DFT results

Crystal & System & Functional & Remark & Distance between Er and its nearest neighbor O in the +2 charge state [angstrom] & Erbium displacement from the lattice site in the +2 charge state [angstrom] & Distance between Er and its nearest neighbor O in the +1 charge state [angstrom] & Erbium displacement from the lattice site in the +1 charge state [angstrom] \\
\hline
ferroelectric lithium tantalate & Er substitutional on Li (Er_Li) & DD-RSH-CAM & this charge state isn't settled & 2.16 & 0.27 & 2.16 & 0.33 \\